Computed values

| Crystal | Symmetry | Case | Functional | Reciprocal of the direction-averaged inverse hole effective mass [m_e] | Elastic strain energy [meV per atom] | Mean biaxial stress (tension positive) [GPa] |
|---|---|---|---|---|---|---|
| rhombohedral Cs2LiInCl6 | R-3m | +1.6% biaxial strain in the (0001) plane, other dimensions held | r²SCAN | 1.841 | 1.666 | 0.681 |